First-principles data

Within r2SCAN, N_O in amorphous In-Zn oxide (In:Zn = 2:1) (charge +1, as N bonded to an O, with O bonded to In at 2.23 Å, In at 2.33 Å, In at 2.51 Å, and N bonded to In at 2.18 Å, In at 2.19 Å, In at 2.31 Å) (remark: a learned potential made the glass) is found to have an O-N bond length of 1.531 Å, a wavenumber of the highest harmonic normal mode of the defect in a frozen host of 742 cm⁻¹, a net atomic charge of that O from Bader analysis of -0.92 e and a net atomic charge of that N from Bader analysis of -0.87 e.
Within r2SCAN, nitrogen substituting for oxygen in amorphous indium gallium zinc oxide (In:Ga:Zn = 1:4:1) (charge +1, as N bonded to an O, with O bonded to Ga at 1.87 Å, Ga at 1.99 Å, and N bonded to Ga at 1.88 Å, Ga at 1.96 Å, Zn at 2.13 Å) (remark: a learned potential made the glass) is found to have an O-N bond length of 1.493 Å, a wavenumber of the highest harmonic normal mode of the defect in a frozen host of 873 cm⁻¹, a net atomic charge of that O from Bader analysis of -0.93 e and a net atomic charge of that N from Bader analysis of -0.90 e.
Within r2SCAN, N_O in amorphous In-Ga oxide (In:Ga = 1:5) (charge +1, as N bonded to an O, with O bonded to Ga at 1.91 Å, and N bonded to Ga at 1.91 Å, Ga at 1.92 Å, In at 2.32 Å) (remark: a learned potential made the glass) is found to have an O-N bond length of 1.528 Å, a wavenumber of the highest harmonic normal mode of the defect in a frozen host of 772 cm⁻¹, a net atomic charge of that O from Bader analysis of -0.86 e and a net atomic charge of that N from Bader analysis of -0.92 e.
N_O in amorphous In-Zn oxide (In:Zn = 1:3) (charge +1, as N bonded to an O, with O bonded to Zn at 2.10 Å, In at 2.13 Å, In at 2.55 Å, and N bonded to Zn at 1.96 Å, Zn at 1.96 Å, Zn at 2.06 Å, In at 2.46 Å) was studied in r2SCAN (remark: a learned potential made the glass; the holes would rather be in the valence band), where its O-N bond length equals 1.587 Å, its wavenumber of the highest harmonic normal mode of the defect in a frozen host equals 664 cm⁻¹, its net atomic charge of that O from Bader analysis equals -0.88 e and its net atomic charge of that N from Bader analysis equals -0.93 e.